[r²SCAN on HSE06 geometries] alpha-Al2O3 (R-3c), interstitial Rh, charge 0, spin 1/2, about C1 symmetry, nucleus: O with 4 Al at 1.82 to 2.20 Å and 1 Rh at 2.10 Å, 2.1 Å from the atom with the most spin: electric quadrupole interaction constant eQV_zz/h of O-17 = 1.40 MHz, atomic spin population (Voronoi partitioning) = 0.065 electrons
[r²SCAN on HSE06 geometries] InGaZnO₄ (P2/m), vacancy–tungsten defect pair (V_In–W_In), Ga and Zn ordered in rows, charge -1, spin 1/2, on the In site with 6 O at a mean 2.19 Å and the In site with 6 O at a mean 2.19 Å, about C1 symmetry, nucleus: O with 1 W at 2.03 Å, 1 Zn at 2.03 Å and 2 In at 2.21 to 2.22 Å, 2.03 Å from the atom with the most spin (remark: sensitive to the k-mesh): electric quadrupole interaction constant eQV_zz/h of O-17 = 0.92 MHz, atomic spin population (Voronoi partitioning) = 0.042 electrons
[DD-PBE0 on HSE06 geometries] baddeleyite-type HfO₂, niobium–nitrogen defect pair (Nb_Hf–N_O), charge -1, spin 1/2, on the O site with 4 Hf at a mean 2.20 Å, about C1 symmetry, nucleus: O with 2 Hf at 2.01 to 2.14 Å and 1 Nb at 2.05 Å, 2.05 Å from the atom with the most spin (remark: the sign means little, as η is near 1): electric quadrupole interaction constant eQV_zz/h of O-17 = -1.61 MHz
[r²SCAN on HSE06 geometries] HfZrO4 (Pc), Ta on Hf's site next to interstitial H, polar orthorhombic phase, Hf and Zr in alternate (001) planes, charge -1, spin 1/2, about C1 symmetry, nucleus: O with 1 Hf at 2.09 Å, 1 H at 2.10 Å, 2 Zr at 2.10 to 2.43 Å and 1 Ta at 2.20 Å, 2.2 Å from the atom with the most spin: electric quadrupole interaction constant eQV_zz/h of O-17 = -1.55 MHz, atomic spin population (Voronoi partitioning) = 0.040 electrons
[r²SCAN on HSE06 geometries] zircon (ZrSiO₄), vacancy–vacancy defect pair (V_Si–V_O), charge -3, spin 1/2, about Cs symmetry, nucleus: O with 2 Zr at 1.92 to 2.00 Å, 4.57 Å from the atom with the most spin: electric quadrupole interaction constant eQV_zz/h of O-17 = 1.29 MHz, atomic spin population (Voronoi partitioning) = 0.035 electrons
[r²SCAN on HSE06 geometries] hafnon (HfSiO₄), lanthanum at the hafnium position, charge 0, spin 1/2, about C1 symmetry, nucleus: O with 1 Si at 1.65 Å and 1 Hf at 2.09 Å, with the most spin (remark: the defect's images may have set the spin's place): electric quadrupole interaction constant eQV_zz/h of O-17 = -7.71 MHz, atomic spin population (Voronoi partitioning) = 0.493 electrons
[r²SCAN on HSE06 geometries] low quartz (SiO₂), hafnium–hafnium defect pair (Hf_Si–Hf_Si), charge -1, spin 1/2, about C1 symmetry, nucleus: O with 2 Hf at 1.93 to 1.97 Å, 1.97 Å from the atom with the most spin (remark: the sign means little, as η is near 1): electric quadrupole interaction constant eQV_zz/h of O-17 = 1.43 MHz
[HSE] monoclinic Ga₂O₃, potassium at the gallium position, charge +2, spin 2, on the Ga site with 4 O at a mean 1.84 Å, about C1 symmetry, nucleus: O with 2 Ga at 1.85 to 1.87 Å and 1 K at 2.29 Å, 3.77 Å from the atom with the most spin (remark: a lower, rearranged state exists; the ground state is unsure; the sign means little, as η is near 1): electric quadrupole interaction constant eQV_zz/h of O-17 = 10.2 MHz, asymmetry parameter η = 0.91
[r²SCAN on HSE06 geometries] baddeleyite (ZrO₂), niobium–nitrogen defect pair (Nb_Zr–N_O), charge +1, spin 1/2, on the O site with 3 Zr at a mean 2.09 Å, about C1 symmetry, nucleus: O with 3 Zr at 2.19 to 2.28 Å and 1 Nb at 2.23 Å, 2.85 Å from the atom with the most spin (remark: this charge is never the stable one): electric quadrupole interaction constant eQV_zz/h of O-17 = -1.73 MHz, atomic spin population (Voronoi partitioning) = 0.025 electrons
[r²SCAN on HSE06 geometries] hexagonal La₂O₃, vacancy–aluminum defect pair (V_O–Al_La), charge -1, spin 1/2, on the O site with 4 La at a mean 2.39 Å, about Cs symmetry, nucleus: O with 4 La at 2.33 to 2.43 Å, 2.43 Å from the atom with the most spin, mean of 2 alike: electric quadrupole interaction constant eQV_zz/h of O-17 = 0.95 MHz, atomic spin population (Voronoi partitioning) = 0.073 electrons
[r²SCAN on HSE06 geometries] α-quartz GeO₂, vacancy–fluorine defect pair (V_O–F_O), charge 0, spin 1/2, about C1 symmetry, nucleus: O with 2 Ge at 1.73 to 1.78 Å, 1.78 Å from the atom with the most spin, the lower in isotropic coupling's size of 2 such (remark: this charge is never the stable one): electric quadrupole interaction constant eQV_zz/h of O-17 = -7.11 MHz, atomic spin population (Voronoi partitioning) = 0.046 electrons
[PBEsol on HSE06 geometries] rutile TiO2 (P42/mnm), Re on Ti's site, charge 0, spin 3/2, about D2h symmetry, nucleus: O with 2 Ti at 1.95 Å and 1 Re at 2.00 Å, 2.0 Å from the atom with the most spin, mean of 4 alike (remark: the sign means little, as η is near 1): electric quadrupole interaction constant eQV_zz/h of O-17 = 1.95 MHz
[r²SCAN on HSE06 geometries] bixbyite Y₂O₃, germanium–calcium defect pair (Ge_Y–Ca_Y), charge +1, spin 1/2, on the Y site with 6 O at a mean 2.28 Å and the Y site with 6 O at a mean 2.28 Å, about C1 symmetry, nucleus: O with 1 Ge at 1.81 Å and 3 Y at 2.46 to 2.68 Å, 2.76 Å from the atom with the most spin: electric quadrupole interaction constant eQV_zz/h of O-17 = -6.07 MHz, atomic spin population (Voronoi partitioning) = 0.067 electrons